KCdPO4 (I-4, tetragonal) by PBEsol => energy of formation -2.03 eV per atom
TiV2Sn intermetallic (Ama2, orthorhombic) by revTPSS (remark: doubtful: it includes the strain energy of another functional's geometry) => energy of formation -0.19 eV per atom
In4AlAs4Sb (R3m, rhombohedral) by LAK (remark: doubtful: it includes the strain energy of another functional's geometry) => energy of formation -0.41 eV per atom
copper gold aluminum oxide CuAuAl2O4 (P-6m2, hexagonal), m/n superlattice, m = 1, n = 1 by r2SCAN => energy of formation -2.23 eV per atom
Hf2Nb2N3 (I4/mmm) by HSE06 (remark: doubtful: it includes the strain energy of another functional's geometry) => energy of formation -1.39 eV per atom
CsCuC2 (P4/mmm) by PET-OMat-S (machine-learned potential) => energy of formation 0.21 eV per atom
CuSnP2 (I-42d) by SCAN (remark: doubtful: it includes the strain energy of another functional's geometry) => energy of formation -0.01 eV per atom
rubidium sodium indium fluoride Rb2NaInF6 (I4/m, tetragonal) by PET-MAD-S 1.6 (machine-learned potential) (remark: doubtful) => energy of formation -3.04 eV per atom